Simulation summary

With r2SCAN shifted to the HSE06 gap, we obtain for KAg5Cl6 (C2/m) a direct absorption edge (α = 1 μm⁻¹) of 4.12 eV, a calculated absorption threshold measured from the band-gap energy of 1.17 eV, a direct absorption edge (α = 10 μm⁻¹) of 4.80 eV, an absorption coefficient at 589 nm from direct transitions of 0.00 per μm and an ideal solar cell efficiency η (thickness L = 0.5 μm, direct absorption) of 0.3 %.
With r2SCAN+rVV10, we obtain for monoclinic LaPmRb2Se4 (P2/m) a V/N of 32.7 Å^3/atom.